{"formula": "CoPSe", "sg": "P21/c", "case": "Si substituting for P, 1 in 8", "xc": "r2SCAN", "substitutional energy [eV]": 0.8}
{"formula": "ScCrO4", "sg": "No. 63", "case": "manganese dopant on a chromium site, on 1 of 6 sublattice sites", "xc": "r2SCAN", "substitutional energy [eV]": 1.2}
{"formula": "NaAgF2", "sg": "No. 166", "case": "mercury dopant on a sodium site, on 1 of 7 sublattice sites", "xc": "PBEsol", "substitutional energy [eV]": 4.5}
{"formula": "AgHg2AlSe4", "sg": "No. 121", "case": "gallium dopant on a mercury site, on 1 of 8 sublattice sites", "xc": "r2SCAN", "substitutional energy [eV]": -0.2}
{"formula": "θ-TaN", "sg": "P-6m2", "case": "Ti substituting for Ta, 1 in 18", "xc": "r2SCAN", "substitutional energy [eV]": -0.6}
{"formula": "Cr5S8", "sg": "No. 12", "case": "phosphorus dopant on a sulfur site (site 2 of 3), on 1 of 16 sublattice sites", "xc": "r2SCAN", "remark": "not the ground state", "substitutional energy [eV]": 1.9}
{"formula": "CaCuBi", "sg": "No. 186", "case": "tellurium dopant on a bismuth site, on 1 of 8 sublattice sites", "xc": "PBEsol", "substitutional energy [eV]": -0.3}
{"formula": "ZnO", "sg": "No. 156", "case": "cadmium dopant on a zinc site (site 6 of 6), on 1 of 18 sublattice sites", "xc": "r2SCAN+SOC", "substitutional energy [eV]": 1.1}
{"formula": "Ge5Si", "sg": "No. 157", "case": "aluminum dopant on a silicon site, on 1 of 6 sublattice sites", "xc": "r2SCAN", "remark": "doubtful", "substitutional energy [eV]": 0.2}
{"formula": "In3Al3PAs5", "sg": "Pm", "case": "Zn substituting for Al (next to 3 As and 1 P), 1 in 6", "xc": "PET-OMat-S+D3(BJ) (machine-learned potential)", "substitutional energy [eV]": 0.8}
{"formula": "L12 TaCo3", "sg": "Pm-3m", "case": "Re substituting for Ta, 1 in 8", "xc": "LDA", "remark": "doubtful: it includes the strain energy of another functional's geometry", "substitutional energy [eV]": 0.8}
{"formula": "chalcopyrite CdGeP2", "sg": "I-42d", "case": "As substituting for P, 1 in 16", "xc": "HSE06", "remark": "doubtful: it includes the strain energy of another functional's geometry", "substitutional energy [eV]": 0.0}
{"formula": "PdAl2", "sg": "Fm-3m", "case": "In substituting for Al, 1 in 32", "xc": "SOGGA", "substitutional energy [eV]": 0.5}
{"formula": "In4SSe2Te3", "sg": "No. 8", "case": "bismuth dopant on a tellurium site (site 1 of 3), on 1 of 9 sublattice sites", "xc": "SOGGA", "remark": "doubtful: it includes the strain energy of another functional's geometry", "substitutional energy [eV]": 0.7}
{"formula": "scrutinyite (PbO2)", "case": "germanium dopant on a lead site, on 1 of 8 sublattice sites", "xc": "HSE06", "remark": "doubtful: it includes the strain energy of another functional's geometry", "substitutional energy [eV]": -2.0}
{"formula": "Li2O", "sg": "No. 136", "case": "nitrogen dopant on an oxygen site, on 1 of 8 sublattice sites", "xc": "LDA", "substitutional energy [eV]": 6.0}
{"formula": "NaAlI4", "sg": "I-4", "case": "Si substituting for Al, 1 in 8", "xc": "HSE06", "substitutional energy [eV]": 3.0}
{"formula": "Y4PtGa12", "sg": "Im-3m", "case": "Si substituting for Ga (12-fold site), 1 in 24", "xc": "HSE06", "remark": "doubtful: it includes the strain energy of another functional's geometry", "substitutional energy [eV]": 0.5}
{"formula": "CaLaPt4Sn2", "sg": "No. 187", "case": "lead dopant on a tin site, on 1 of 8 sublattice sites", "xc": "optB86b-vdW", "remark": "doubtful: it includes the strain energy of another functional's geometry", "substitutional energy [eV]": 0.8}
{"formula": "Sc3Cu2Zn", "sg": "P4/mmm", "case": "Sn substituting for Zn, 1 in 4", "xc": "r2SCAN", "substitutional energy [eV]": -0.6}
{"formula": "Mg2SiO4", "sg": "No. 164", "case": "bismuth dopant on a magnesium site (site 2 of 2), on 1 of 12 sublattice sites", "xc": "HSE06", "substitutional energy [eV]": 8.1}
{"formula": "In2Al3As2Sb3", "sg": "No. 8", "case": "selenium dopant on an arsenic site (next to 1 Al and 3 In), on 1 of 6 sublattice sites", "xc": "PET-OMat-S+D3(BJ) (machine-learned potential)", "substitutional energy [eV]": -0.4}
{"formula": "ScHfRuNi", "sg": "F-43m", "case": "Mn substituting for Ru, 1 in 8", "xc": "r2SCAN", "substitutional energy [eV]": 1.8}
{"formula": "Ti6Al2N", "sg": "P-3m1", "case": "Ge substituting for Al, 1 in 6", "xc": "HSE06", "substitutional energy [eV]": -0.6}
{"formula": "HfPdCuIn", "sg": "No. 216", "case": "gold dopant on a palladium site, on 1 of 8 sublattice sites", "xc": "HSE06", "substitutional energy [eV]": 0.8}
{"formula": "La7In", "sg": "Fm-3m", "case": "Ga substituting for In, 1 in 4", "xc": "PBEsol", "substitutional energy [eV]": 0.3}
{"formula": "Ba2TaRuO6", "sg": "No. 123", "case": "nitrogen dopant on an oxygen site (next to 2 Ta), on 1 of 24 sublattice sites", "xc": "r2SCAN", "substitutional energy [eV]": 3.7}
{"formula": "Li2CuO2", "sg": "No. 12", "case": "selenium dopant on an oxygen site, on 1 of 12 sublattice sites", "xc": "SevenNet-l3i5 (machine-learned potential)", "substitutional energy [eV]": 3.3}
{"formula": "Y2PtSi3", "sg": "No. 191", "case": "zinc dopant on a silicon site, on 1 of 12 sublattice sites", "xc": "PET-OMat-S (machine-learned potential)", "substitutional energy [eV]": 0.6}
{"formula": "Ag3PSe4", "sg": "No. 31", "case": "germanium dopant on a silver site (site 2 of 2), on 1 of 12 sublattice sites", "xc": "SCAN+rVV10", "remark": "doubtful: it includes the strain energy of another functional's geometry", "substitutional energy [eV]": 1.1}
{"formula": "IrGe4", "sg": "No. 152", "case": "tin dopant on a germanium site (site 2 of 3), on 1 of 24 sublattice sites", "xc": "MACE-MPA-0 (machine-learned potential)", "substitutional energy [eV]": 0.2}
{"formula": "PtNi5Sn2", "sg": "No. 139", "case": "germanium dopant on a tin site, on 1 of 8 sublattice sites", "xc": "r2SCAN", "substitutional energy [eV]": -0.1}